bare NiSi(010), in the setting Pnma, whose b is the shortest axis, surface Ni atom (bonded to 4 Si, and to S of the adsorbate; 0.2 Å above the adsorbate-free surface's top heavy atom; one of 2 alike) beside intact adsorbed H2S, coverage 0.89 per nm²
functional: PBEsol ΔSCF on r2SCAN+rVV10 geometries
remark: its lab check passed, but had no case like this; the thin slab distorts; the surface is metastable, as it has a lower form; its calibration, in a metal, may not carry over; at best metastable, as a reacted form is lower; a bond of the surface opens
Ni 2p3/2 core-electron binding energy (CEBE) from E_F on a scale anchored to one measured line: 852.94 eV

clean NiAl(110) surface, surface Ni atom (bonded to H, 6 Al and 4 Ni; 0.1 Å below the adsorbate-free surface's top heavy atom; one of 2 alike) beside reacted H2Se (split into Se (on Al and Ni) and 2 × H (on Ni)), coverage 1.08 × 10¹⁴ cm⁻²
functional: PBEsol ΔSCF on r2SCAN+rVV10 geometries
remark: its lab check passed, but had no case like this; other products may be lower
Ni 2p3/2 core-electron binding energy (CEBE) from E_F on a scale anchored to one measured line: 852.72 eV
Ni 2p3/2 core-level shift with respect to the substrate line: -0.15 eV